Calculated properties

decomposition of adsorbed Mo(CO)2 to adsorbed Mo(CO) and adsorbed CO on the Mo(321) surface by rev-vdW-DF2 (remark: this method missed its lab check; the saddle has no imaginary mode on a rigid slab) → activation barrier relative to the adsorbed reactant 0.65 eV
the reaction Ru(dmbd)(CO)3* → Ru(CO)3* + dmbd* on Ru(0001) precovered with 3.8 NH per nm², 1.59 nm² cell, dmbd: 2,3-dimethylbutadiene by optB88-vdW//rev-vdW-DF2 (remark: the same calculation in rev-vdW-DF2 missed its lab check on clean surfaces' barriers; a lower path may have been missed; only an estimate, as no saddle converged) → activation barrier relative to the adsorbed reactant 1.77 eV, transition-state level on the energy profile, with the gas-phase reactant as zero -1.22 eV